Compound  Symmetry  Theory  Result
C12H6N4  P-1, No. 2  r²SCAN+rVV10 shifted to the HSE06 gap  Vd 11
LaCu2Au4  I4/mmm, No. 139  DFT-r2SCAN  absolute value of eQV_zz/h at the gold nucleus 250 MHz; highest Au NQR frequency 127 MHz